formula & symmetry & system & method & remark & result \\
\hline
Pb2Sn2S3Te & Amm2 & - & TASK & - & hole mass (harmonic mean over directions) 0.137 m_e \\
(010) Rb4Au2O surface & C2/m & 6.5 Å film & HSE06 & - & computed band gap 1.97 eV \\
HfWO4 & P4/nmm & - & r2SCAN & - & density of states within about 0.4 eV of the Fermi level 0.685 states/eV per atom \\
cubic double perovskite Cs2KInCl6 & - & - & PBEsol & - & volume 32.3 Å³/atom \\
VTeI & P21/m & freestanding sheet, 2 layers & rev-vdW-DF2 & - & ionization potential 4.96 eV \\
Ti2NbCN2 & I4mm & (100) surface, 9.1 Å film & BEEF-vdW & - & computed band gap 0.00 eV \\
NbWSe2Te2 & Cm & - & rVV10 & - & bulk modulus 43 GPa \\
Cs5Nb2S4Cl9 & Immm & Ti substituting for Nb, 1 in 4 & HISS & - & computed widest gap near the Fermi level 2.166 eV; computed gap between filled and empty levels 2.166 eV; net spin moment of the cell 1 μB; largest spin moment on one atom 0.607 μB \\
CaRhSn2 & P21/m & - & PBEsol & - & volume 21.7 Å³/atom \\
ordered ZnSe0.5Te0.5 & Cm & - & Stillinger-Weber (force field) & - & bulk modulus 74 GPa \\
Y8Cu3Au3Zn2 & I4/mmm & - & r2SCAN+rVV10 & - & volume 21.8 Å³/atom \\
(010) Sc6BiSe3 surface & P21/m & 7.7 Å film & HSE06 & - & density of states within about 0.2 eV of the Fermi level 0.658 states/eV per atom \\
Mg8Pd2Sn3 & Cmmm & (100) surface, 13.0 Å film & r2SCAN & doubtful & density of states within about 0.2 eV of the Fermi level 0.316 states/eV per atom \\
HfZr5In6 & Immm & - & MACE-MPA-0 (machine-learned potential) & without LO-TO splitting & highest zone-center phonon 174 cm-1 \\
(10-10) Pb5SnS4Se2 surface & P-3m1 & 10.9 Å film & WC & - & computed smallest direct gap 0.695 eV \\
Ti3IrO & I4/mcm & neutral O vacancy defect, 30-atom cell & HSE06 & - & density of states within about 0.4 eV of the Fermi level 0.473 states/eV per atom \\